1. CaCdO2 (P4/mmm, #123): DFT-PBE unit-cell edge length a 3.398 Å, c lattice constant 4.794 Å, crystallographic density D_x 5.534 g/cm^3, mean nearest-neighbour distance 2.397 Å, minimum distance from O to its nearest neighbors 2.397 Å, distance from oxygen to the furthest atom in its first coordination sphere 2.403 Å
2. InVO4 (Cmmm): DFT-PBE formation energy -1.85 eV per atom
3. N2NbZr (Amm2, #38): DFT-PBE (remark: doubtful: it includes the strain energy of another functional's geometry) energy relative to the ordered Pmma structure -14.11 meV/atom
4. Ge15C (Amm2): SevenNet-0 (machine-learned potential) VRH shear modulus G 17.10 GPa, E_Hill 46.16 GPa